Compound, Space group, System, Method, "d_min(S–O), q = +2 [Å]", "Δr(S) from the lattice site, q = +2 [Å]", "d_min(S–Zn), q = +1 [Å]", "Δr(S) from the lattice site, q = +1 [Å]"
ordered Mg0.5Zn0.5O, Pmc2_1, "sulfur on the oxygen site (S_O), ordered alloy structure, 2a position with a local environment of 2 Mg and 2 Zn, site–neighbour distances averaging 1.98 Å", DFT-r2SCAN, 1.75, 0.44, 2.26, 0.10